{"compound": "ilmenite-type ZnSnO3", "space_group": "R-3", "system": "Na substituting for Zn, 1 in 8", "method": "BEEF-vdW", "net spin magnetization integrated over the cell [μ_B]": 0.999, "maximum site-projected spin moment [μ_B]": 0.043}